DFT results

the reaction RuCl2(OH)(g) + e⁻ → RuCl(OH)(g) + Cl⁻(g) was studied in ωB97M-V//ωB97X-D3(BJ) (remark: not checked against measurements; a ground state's spin is unsure), where its thermochemical threshold at 0 K equals -1.00 eV.